Simulation summary

In₃Yb (Pm3̄m) was studied in revPBE+D3, where its heat of formation equals -0.4 eV per atom.